Calculated properties

AlHf<sub>2</sub>NbO<sub>8</sub> [I-4m2], -2.4% biaxial strain in the (001) plane by DFT (r2SCAN) → calculated direct band gap 2.795 eV
Mg2SbP3 [Cmc21] by hybrid DFT (HSE06) → calculated direct band gap 1.992 eV, hole eff. mass (directional harmonic avg.) 0.353 m0
Ti<sub>3</sub>NbSi<sub>2</sub> [Fmm2] by DFT (r2SCAN) → cell length a 4.978 Å, b 8.663 Å, c-axis lattice parameter 8.694 Å, ρ 5.185 g/cc, average nearest-neighbor distance 2.581 Å
WTiS<sub>2</sub>Se<sub>2</sub> [P-6m2], +2.4% biaxial strain in the (0001) plane, other dimensions held by rev-vdW-DF2 → ΔE vs. the undeformed cell 14.19 meV atom⁻¹, average in-plane stress (tensile positive) 4.703 GPa